Within SevenNet-l3i5 (machine-learned potential), Hf3Co2PtGe3 (Amm2) is found to have a shear modulus (Hill average) of 55.61 GPa, a Young's modulus (Hill average) of 150.4 GPa, a highest zone-centre vibration of the computed cell of 248.4 cm⁻¹, a Poisson's ratio (Hill average) of 0.352, a longitudinal speed of sound in a polycrystal of 4.424 km/s and a transverse speed of sound in a polycrystal of 2.112 km/s. PdAuAgCu (P4mm) was studied in EAM (force field) (remark: doubtful: it relaxed to a cell whose proportions differ from the given one's by over 8%), where its shear modulus (Hill average) equals 38.51 GPa, its Young's modulus (Hill average) equals 105.9 GPa, its elastic constant C11 equals 210.1 GPa, its elastic constant C12 equals 94.13 GPa, its elastic constant C13 equals 126.3 GPa and its elastic constant C33 equals 156.3 GPa. Ti5WMn4 (P4/mmm) was studied in MACE-MPA-0 (machine-learned potential), where its shear modulus (Hill average) equals 51.06 GPa, its Young's modulus (Hill average) equals 138.8 GPa, its elastic constant C11 equals 255.2 GPa, its elastic constant C12 equals 118.8 GPa, its elastic constant C13 equals 115.8 GPa and its elastic constant C33 equals 270.4 GPa. CoPt4Pd (P4/mmm) was studied in PET-OMat-S (machine-learned potential), where its shear modulus (Hill average) equals 67.22 GPa, its Young's modulus (Hill average) equals 181.7 GPa, its elastic constant C11 equals 352.3 GPa, its elastic constant C12 equals 114.0 GPa, its elastic constant C13 equals 161.9 GPa and its elastic constant C33 equals 259.5 GPa. PdCu5Ag3 (Imm2) was studied in EAM (force field), where its shear modulus (Hill average) equals 20.40 GPa, its Young's modulus (Hill average) equals 57.96 GPa, its highest zone-centre vibration of the computed cell equals 199.4 cm⁻¹, its energy of mixing from PdCu8 and PdAg8 in the I4/mmm structure equals 47.59 meV/atom, its Poisson's ratio (Hill average) equals 0.421 and its longitudinal speed of sound in a polycrystal equals 3.930 km/s. Co2PtNi2 (I4/mmm) was studied in PET-OMat-S (machine-learned potential), where its shear modulus (Hill average) equals 92.07 GPa, its Young's modulus (Hill average) equals 240.6 GPa, its elastic constant C11 equals 367.8 GPa, its elastic constant C12 equals 106.1 GPa, its elastic constant C13 equals 165.8 GPa and its elastic constant C33 equals 262.7 GPa. Within SevenNet-l3i5 (machine-learned potential), MoPdSe4 (P21/c) is found to have a shear modulus (Hill average) of 24.33 GPa, a Young's modulus (Hill average) of 67.49 GPa, a highest zone-centre vibration of the computed cell of 206.4 cm⁻¹, a Poisson's ratio (Hill average) of 0.387, a longitudinal speed of sound in a polycrystal of 4.316 km/s and a transverse speed of sound in a polycrystal of 1.854 km/s. Within PET-OMat-S (machine-learned potential), CuNi2Au3Ag3In6 (R3) is found to have a shear modulus (Hill average) of 17.45 GPa, a Young's modulus (Hill average) of 48.86 GPa, a highest zone-centre vibration of the computed cell of 188.6 cm⁻¹, an energy of mixing from NiAuAgIn2 and CuAuAgIn2 in the P3m1 structure of -3.216 meV/atom, a Poisson's ratio (Hill average) of 0.400 and a longitudinal speed of sound in a polycrystal of 3.237 km/s. Within SevenNet-0 (machine-learned potential), SnGe4CSi2 (P1) is found to have a shear modulus (Hill average) of 21.41 GPa, a Young's modulus (Hill average) of 58.11 GPa, a highest zone-centre vibration of the computed cell of 658.1 cm⁻¹, an energy of mixing from SnGe5Si2 and SnC5Si2 in the I-4 structure of 110.0 meV/atom, a Poisson's ratio (Hill average) of 0.357 and a Vickers hardness (empirical estimate) of 3.232 GPa. Within PET-OMat-S (machine-learned potential), Pd3NiSiGe3 (Pm) is found to have a shear modulus (Hill average) of 45.68 GPa, a Young's modulus (Hill average) of 122.6 GPa, a highest zone-centre vibration of the computed cell of 335.5 cm⁻¹, an energy of mixing from Pd3NiGe4 and Pd3NiSi4 in the Pm structure of 3.081 meV/atom, a Poisson's ratio (Hill average) of 0.342 and a longitudinal speed of sound in a polycrystal of 4.779 km/s. Within EAM (force field), CoNiCuAl (F-43m) is found to have a shear modulus (Hill average) of 36.16 GPa, a Young's modulus (Hill average) of 98.50 GPa, an elastic constant C11 of 129.5 GPa, an elastic constant C12 of 113.5 GPa, an elastic constant C44 of 86.05 GPa and a Poisson's ratio (Hill average) of 0.362. LiRuO3 (P21/m) was studied in MACE-MPA-0 (machine-learned potential) (remark: doubtful: it relaxed to a cell whose proportions differ from the given one's by over 8%), where its shear modulus (Hill average) equals 20.66 GPa, its Young's modulus (Hill average) equals 56.13 GPa, its Poisson's ratio (Hill average) equals 0.358, its longitudinal speed of sound in a polycrystal equals 4.772 km/s, its transverse speed of sound in a polycrystal equals 2.242 km/s and its elastic Debye temperature equals 322.8 K. ordered Ba0.75Sr0.25Si2 (P-3m1) was studied in PET-MAD-S 1.6 (machine-learned potential), where its shear modulus (Hill average) equals 31.81 GPa, its Young's modulus (Hill average) equals 78.94 GPa, its elastic constant C11 equals 100.5 GPa, its elastic constant C12 equals 33.85 GPa, its elastic constant C13 equals 33.03 GPa and its elastic constant C33 equals 65.43 GPa. Within MEAM (force field), FeCo3Ni2 (C2/m) is found to have a shear modulus (Hill average) of 85.98 GPa, a Young's modulus (Hill average) of 227.4 GPa, a Poisson's ratio (Hill average) of 0.322, a longitudinal speed of sound in a polycrystal of 6.152 km/s, a transverse speed of sound in a polycrystal of 3.149 km/s and an elastic Debye temperature of 469.8 K. Within PET-OMat-S (machine-learned potential), PtSbSe (P3m1) is found to have a shear modulus (Hill average) of 17.70 GPa, a Young's modulus (Hill average) of 49.14 GPa, an elastic constant C11 of 102.7 GPa, an elastic constant C12 of 65.22 GPa, an elastic constant C13 of 54.62 GPa and an elastic constant C33 of 105.3 GPa. Within PET-OMAD-S+D3(BJ) (machine-learned potential), LiAgHgSnS3Te (P1) is found to have a shear modulus (Hill average) of 14.26 GPa, a Young's modulus (Hill average) of 38.58 GPa, a highest zone-centre vibration of the computed cell of 422.5 cm⁻¹, an energy of mixing from Ag2HgSnS3Te and Li2HgSnS3Te in the Cm structure of -1.751 meV/atom, a Poisson's ratio (Hill average) of 0.353 and a longitudinal speed of sound in a polycrystal of 3.311 km/s. AgIn2BiTe2 (I-4m2) was studied in PBEsol, where its shear modulus (Hill average) equals 14.17 GPa, its Young's modulus (Hill average) equals 38.11 GPa, its elastic constant C11 equals 63.67 GPa, its elastic constant C12 equals 24.74 GPa, its elastic constant C13 equals 35.03 GPa and its elastic constant C33 equals 52.11 GPa. GaAlNAs (Pmn2_1) was studied in PET-MAD-S 1.6 (machine-learned potential), where its shear modulus (Hill average) equals 65.30 GPa, its Young's modulus (Hill average) equals 165.0 GPa, its Poisson's ratio (Hill average) equals 0.263, its Vickers hardness (empirical estimate) equals 9.861 GPa, its longitudinal speed of sound in a polycrystal equals 6.397 km/s and its transverse speed of sound in a polycrystal equals 3.627 km/s. Within SevenNet-0 (machine-learned potential), Ag2CO3 (P21/m) is found to have a shear modulus (Hill average) of 11.01 GPa, a Young's modulus (Hill average) of 30.34 GPa, a Poisson's ratio (Hill average) of 0.377, a longitudinal speed of sound in a polycrystal of 3.147 km/s, a transverse speed of sound in a polycrystal of 1.397 km/s and an elastic Debye temperature of 197.0 K. Within r2SCAN, Y2Sc4InGaC2 (I4/mmm) (remark: doubtful: differences from other cells or methods may come from unequal k-meshes, smearings or other settings) is found to have a shear modulus (Hill average) of 80.99 GPa and a Young's modulus (Hill average) of 189.9 GPa. Within PET-OMat-S (machine-learned potential), Fe4Rh5Zn (P4/mmm) is found to have a shear modulus (Hill average) of 69.91 GPa, a Young's modulus (Hill average) of 185.9 GPa, an elastic constant C11 of 230.7 GPa, an elastic constant C12 of 160.4 GPa, an elastic constant C13 of 155.7 GPa and an elastic constant C33 of 234.2 GPa. NaLi2Rh3S6 (R-3) was studied in HSE06, where its shear modulus (Hill average) equals 40.00 GPa, its Young's modulus (Hill average) equals 102.2 GPa, its energy of mixing from LiRhS2 and NaRhS2 in the P-3m1 structure equals 14.92 meV/atom, its Poisson's ratio (Hill average) equals 0.277, its longitudinal speed of sound in a polycrystal equals 5.349 km/s and its transverse speed of sound in a polycrystal equals 2.969 km/s. Within SevenNet-0 (machine-learned potential), TaAg4 (I4/m) is found to have a shear modulus (Hill average) of 19.54 GPa, a Young's modulus (Hill average) of 55.36 GPa, an elastic constant C11 of 137.8 GPa, an elastic constant C12 of 92.52 GPa, an elastic constant C13 of 106.8 GPa and an elastic constant C33 of 112.7 GPa. ordered Ge2.5Si1.5C (Imm2) was studied in PET-OMAD-S (machine-learned potential), where its shear modulus (Hill average) equals 56.50 GPa, its Young's modulus (Hill average) equals 143.6 GPa, its Poisson's ratio (Hill average) equals 0.271, its Vickers hardness (empirical estimate) equals 8.531 GPa, its longitudinal speed of sound in a polycrystal equals 6.230 km/s and its transverse speed of sound in a polycrystal equals 3.495 km/s. La2O3 (R-3c) was studied in AM05, where its shear modulus (Hill average) equals 44.96 GPa, its Young's modulus (Hill average) equals 118.4 GPa, its elastic constant C11 equals 216.2 GPa, its elastic constant C12 equals 118.5 GPa, its elastic constant C13 equals 69.77 GPa and its elastic constant C33 equals 108.4 GPa. Y2Cu8AlGa3 (P-4m2) was studied in SevenNet-l3i5 (machine-learned potential), where its shear modulus (Hill average) equals 32.37 GPa, its Young's modulus (Hill average) equals 88.37 GPa, its highest zone-centre vibration of the computed cell equals 384.8 cm⁻¹, its energy of mixing from YCu4Al2 and YCu4Ga2 in the I4/mmm structure equals -4.838 meV/atom, its Poisson's ratio (Hill average) equals 0.365 and its longitudinal speed of sound in a polycrystal equals 4.580 km/s. Within PET-OMat-S (machine-learned potential), Ca6SeTe4S (C2/m) is found to have a shear modulus (Hill average) of 26.04 GPa, a Young's modulus (Hill average) of 64.48 GPa, a highest zone-centre vibration of the computed cell of 232.3 cm⁻¹, an energy of mixing from Ca6SeTe5 and Ca6SeS5 in the C2/m structure of 24.84 meV/atom, a Poisson's ratio (Hill average) of 0.238 and a longitudinal speed of sound in a polycrystal of 4.372 km/s. Fe3AlGe (R-3m) was studied in MACE-MPA-0 (machine-learned potential), where its shear modulus (Hill average) equals 56.81 GPa, its Young's modulus (Hill average) equals 145.8 GPa, its elastic constant C11 equals 216.6 GPa, its elastic constant C12 equals 105.6 GPa, its elastic constant C13 equals 38.50 GPa and its elastic constant C33 equals 216.2 GPa. Within PBEsol, HAlSeO5 (C2/c) is found to have a shear modulus (Hill average) of 51.06 GPa, a Young's modulus (Hill average) of 125.2 GPa, a Poisson's ratio (Hill average) of 0.226, a longitudinal speed of sound in a polycrystal of 6.257 km/s, a transverse speed of sound in a polycrystal of 3.722 km/s and an elastic Debye temperature of 559.8 K. Within EAM (force field), Co3PdNi3 (I4mm) is found to have a shear modulus (Hill average) of 63.96 GPa, a Young's modulus (Hill average) of 170.5 GPa, an elastic constant C11 of 275.6 GPa, an elastic constant C12 of 89.79 GPa, an elastic constant C13 of 150.0 GPa and an elastic constant C33 of 201.7 GPa. Within PET-OMat-S (machine-learned potential), Y5PtTe4 (I4/mmm) is found to have a shear modulus (Hill average) of 27.42 GPa, a Young's modulus (Hill average) of 71.28 GPa, an elastic constant C11 of 93.73 GPa, an elastic constant C12 of 59.63 GPa, an elastic constant C13 of 35.57 GPa and an elastic constant C33 of 89.22 GPa. Rh2Co3Ni (C2/m) was studied in SevenNet-l3i5 (machine-learned potential), where its shear modulus (Hill average) equals 93.13 GPa, its Young's modulus (Hill average) equals 245.2 GPa, its Poisson's ratio (Hill average) equals 0.317, its longitudinal speed of sound in a polycrystal equals 5.883 km/s, its transverse speed of sound in a polycrystal equals 3.048 km/s and its elastic Debye temperature equals 441.4 K.